1. Si substituting for Ti in a TiN(001)/monoclinic HfO₂(010)/TiN(001) stack, topmost electrode plane facing the oxide at interface 1, 5 N + 1 O ligands, Ns = 9.4×10¹³ cm⁻²: LAK (remark: one site in one model; not checked against measurements) formation energy at the electrode Fermi level, referenced to Si and hcp Ti 3.72 eV
2. O vacancy in a sandwich of monoclinic HfO₂(001) between TaN(001) electrodes, d = 1.9 Å from the electrode's outermost plane, interface 2, 2 Hf + 1 Ta coordination, 7.5×10¹³ cm^-2: PBEsol (remark: one site in one model; includes another atom's leaving its site; not checked against measurements) formation energy with EF at the electrode Fermi level, relative to O₂ molecules 5.00 eV, scavenging energy for moving this site's O to an interstitial site inside the electrode (negative = favourable) 2.90 eV, O scavenging energy with this site's O substituting at an already empty N site in the electrode (negative = energy gain) 2.27 eV, ΔE(O: this site → nearer interface), negative if favorable -0.74 eV
3. La in place of Zr in the a-ZrO₂ stack between TiN(001) electrodes, with an added 5.2 O/nm², in a-ZrO₂, 8.9 Å from the outermost atomic plane of the electrode at interface 1, coordinated by 6 O, 8.6×10¹³ cm⁻²: HSE06 (remark: one site in one model; includes a wider rearrangement of the stack; a hybrid's energy for a metal is a doubtful reference; not checked against measurements) E^f(EF = EF,electrode) with μ_La from dhcp La and μ_Zr from hcp Zr 0.43 eV
4. interstitial N in a stack of orthorhombic Hf0.5Zr0.5O2 between W(001) electrodes with 6.0 more O per nm², defect density = 7.5×10¹³ cm⁻², located in the electrode's outer plane at interface 1: LAK (remark: one site in one model; far spins add noise; not checked against measurements) formation energy with EF at the electrode Fermi level, relative to N₂ molecules -1.46 eV
5. platinum-electrode stack, Pt(111)/a-HfO₂/Pt(111), with one oxygen vacancy, d = 2.1 Å from the electrode's outermost plane, interface 1, 2 Hf + 1 Pt coordination, 9.9×10¹³ cm^-2: LAK (remark: one site in one model; includes a wider rearrangement of the stack; run without spin; not checked against measurements) formation energy with EF at the electrode Fermi level, relative to O₂ molecules 2.11 eV, scavenging energy for moving this site's O to an interstitial site inside the electrode (negative = favourable) 3.08 eV
6. interstitial N in a stack of orthorhombic Hf0.5Zr0.5O2 between TiN(111) electrodes with 5.6 more O per nm², 1.4 Å from the outermost atomic plane of the electrode at interface 2, 6.3×10¹³ cm⁻²: HSE06 (remark: one site in one model; the defect moves or rebonds away from this site; run without spin; not checked against measurements) formation energy with EF at the electrode Fermi level, relative to N₂ molecules -1.52 eV
7. La substituting for Hf in a stack of monoclinic HfO₂(010) sandwiched between W(110) electrodes with 5.6 extra O atoms/nm², interface 1, 2.7 Å from the electrode's outermost plane, site with 6 O neighbours, 9.4×10¹³ per cm²: HSE06 (remark: one site in one model; a hybrid's energy for a metal is a doubtful reference; not checked against measurements) E^f(EF = EF,electrode) with μ_La from dhcp La and μ_Hf from hcp Hf 0.79 eV
8. O vacancy in an Mo(110)/amorphous Al₂O₃/Mo(110) stack with 6.2 more O per nm², d = 1.2 Å from the electrode's outermost plane, interface 1, 1 Al + 3 Mo coordination, 8.9×10¹³ cm^-2: r²SCAN (remark: one site in one model; not checked against measurements) formation energy with EF at the electrode Fermi level, relative to O₂ molecules 3.91 eV, scavenging energy for moving this site's O to an interstitial site inside the electrode (negative = favourable) 2.77 eV, ΔE(O: this site → nearer interface), negative if favorable -0.86 eV
9. an O vacancy in a stack of amorphous SiO2 between W(110) electrodes with 1.8 more O per nm², 1.7 Å from the electrode's outer plane at interface 1, at a site bonded to 1 Si + 2 W, 8.8×10¹³ per cm²: HSE06 (remark: one site in one model; not checked against measurements) formation energy with EF at the electrode Fermi level, relative to O₂ molecules 3.73 eV, scavenging energy for moving this site's O to an interstitial site inside the electrode (negative = favourable) 4.60 eV, ΔE(O: this site → nearer interface), negative if favorable -0.28 eV
10. N_O in an amorphous-Al₂O₃ stack between W(110) electrodes carrying 6.2×10¹⁴ additional O per cm², in a-Al₂O₃, 8.8 Å from the outermost atomic plane of the electrode at interface 1, coordinated by 3 Al, 8.8×10¹³ cm⁻²: HSE06 (remark: one site in one model; includes another atom's leaving its site; includes a wider rearrangement of the stack; a lone defect's would differ; not checked against measurements) ΔEf at the gate-electrode Fermi level, N₂ and O₂ molecules as references 3.39 eV
11. O interstitial in an amorphous Al₂O₃ stack between TiN(001) electrodes with 5.2 nm⁻² excess O, within the electrode, d = 3.2 Å from interface 1, 8.6×10¹³ cm^-2: r²SCAN (remark: one site in one model; not checked against measurements) formation energy with EF at the electrode Fermi level, relative to O₂ molecules 1.50 eV
12. F on O's site in a stack of amorphous SiO2 between TiN(001) electrodes with 1.7 more O per nm², 9.0 Å from the electrode's outer plane at interface 1, in the amorphous SiO2, at a site bonded to 2 Si, 8.6×10¹³ per cm²: LAK (remark: one site in one model; the defect moves or rebonds away from this site; not checked against measurements) ΔEf at the gate-electrode Fermi level, F₂ and O₂ molecules as references 1.72 eV
13. O interstitial in a stack of monoclinic HfO₂(001) between two Ti₃AlC(001) electrodes, within the electrode, d = 4.1 Å from interface 1, 7.5×10¹³ cm^-2: PBEsol (remark: one site in one model; not checked against measurements) formation energy with EF at the electrode Fermi level, relative to O₂ molecules -4.17 eV